DFT results

## a-InGaZnO4 (low density, 5.53 g/cc), Zn atom (bonded to 4 O and 1 H; to 4 O without the defect; 2.02 Å from the defect) at interstitial H (charge -1; as H on metal; nearest metals Ga at 1.6 Å, Zn at 2.0 Å, Ga at 2.6 Å, Zn at 3.1 Å and In at 3.2 Å)
HSE06 on r2SCAN geometries results
remark: such values missed their lab check; a learned potential made the glass; usually not the lowest form at this charge
quadrupole coupling C_Q of ⁶⁷Zn: -23.8 MHz